DFT results

Crystal, System, Functional, Remark, Result
Lu-substituted wurtzite Ga0.75Sc0.25N (12.5% cation-site substitution), "stress-free, one quasi-random Ga30Sc12Lu6N48 cell", r2SCAN+rVV10, not checked against measurements, piezoelectric coupling coefficient kt^2 16.4 %
InGaZnO4 (amorphous), "O atom (neighbours Ga at 1.82 Å (which has 4 O), Ga at 1.86 Å (4 O), In at 2.23 Å (6 O); 2.54 Å from the defect) at an O vacancy holding one H (charge +1; as H on metal; the missing O was bonded to 1 In, 1 Ga and 2 Zn; nearest metals Ga at 2.0 Å, Zn at 2.2 Å, Zn at 2.4 Å, In at 3.0 Å and Ga at 3.1 Å)", HSE06 on r2SCAN geometries, such values missed their lab check; a learned potential made the glass, C_Q (e²qQ/h) of ¹⁷O 5.40 MHz; EFG asymmetry parameter η 0.54
CH3C(O)CHCCHCH(a) → CH3C(O)CHCCHC(a) + H(a) on the Ir(111) facet, -, rev-vdW-DF2, -, "length of the breaking C-H bond in the transition state 1.52 Å; ν_imag of the transition state (magnitude, slab frozen) 861 cm^-1; transition-state net Bader charge of the adsorbate -0.68 e; change in forward activation energy on including zero-point energy -0.14 eV"
OH-terminated amorphous Al2O3 (7.2 OH nm⁻²), "reaction [C4H10O3P]* + Mo(PhEt)2 → [C4H10O3P]Mo(PhEt)* + PhEt (Mo(PhEt)2 = bis(ethylbenzene)molybdenum) at a full inhibitor layer of butylphosphonic acid (bound by BuPO3H2 + OH* → PC4H10O3* + H2O; 5.4 per nm²), less one molecule per cell,, 1.11 nm² cell, gas at 10 Pa", transition-state theory on r2SCAN+rVV10, "not checked against measurements; crowded by its periodic images; from a constrained structure, not a true saddle; one patch of a glass that a learned potential made; the products lie above the transition state; the reference layer relaxed to a lower form; the separated products may be too high; the slab has a lower form; with estimated vibrations", "log10 of the site-normalised net rate (s⁻¹) at 150 °C, parallel reactions not considered -23.9; log10 of the site-normalised net rate (s⁻¹) at 250 °C, parallel reactions not considered -19.1; log10 of the site-normalised net rate (s⁻¹) at 350 °C, parallel reactions not considered -16.0"